Computed values

compound  symmetry  system  method  remark  isotropic ³⁵Cl hyperfine coupling a [MHz]  axial ³⁵Cl hyperfine coupling b (A∥ = a + 2b) [MHz]
monoclinic ZrO2  P21/c  Cl on O's site next to Ta on Zr's site, charge 0, spin 1, on the O site with 3 Zr at a mean 2.09 Å, about C1 symmetry, nucleus: Cl with 1 Ta at 2.36 Å, 2 Zr at 2.44 to 2.61 Å and 3 O at 2.65 to 2.71 Å, part of the defect, 2.36 Å from the atom with the most spin  DD-PBE0 on HSE06 geometries  the isotropic part lacks core polarization  -3.09  -0.90